formula, symmetry, method, exciton Bohr radius (Wannier-Mott model) [Å], E_b (Wannier-Mott) [eV]
HgInAlTe4, I-4, the Wannier-Mott model (on r2SCAN's masses and permittivity), 48.1, 0.017